First-principles data

With PET-OMAD-S (machine-learned potential), we obtain for ordered TlAlSe0.5S1.5 in C2/m (remark: without LO-TO splitting) an ω_max(Γ) of 501 cm^-1.
With SOGGA, we obtain for AlHgZr2 in P4/mmm (remark: without LO-TO splitting) an ω_max(Γ) of 313 cm^-1.
Calculations on Ge7Se6Te in C2/m with PET-OMat-S (machine-learned potential) (remark: without LO-TO splitting) yield an ω_max(Γ) of 171 cm^-1.
Calculations on CoSSeSn3Ti3 in P-6 with DFT-PBEsol (remark: without LO-TO splitting) yield an ω_max(Γ) of 267 cm^-1.
With DFT-PBEsol, we obtain for CdPb4Se2Te3 in I4mm (remark: without LO-TO splitting) an ω_max(Γ) of 135 cm^-1.
With hybrid DFT (HSE06), we obtain for FeGaNNi2 in P4/mmm (remark: without LO-TO splitting) an ω_max(Γ) of 646 cm^-1.
With DFT-PBEsol, we obtain for ordered Hg0.5Zn0.5S0.5Se0.5 in R3m (biaxial ε∥ = -3%, (0001) plane) (remark: without LO-TO splitting) an ω_max(Γ) of 281 cm^-1.
With PET-MAD-S 1.6 (machine-learned potential), we obtain for Au2Nb3V in P1 (remark: without LO-TO splitting) an ω_max(Γ) of 236 cm^-1.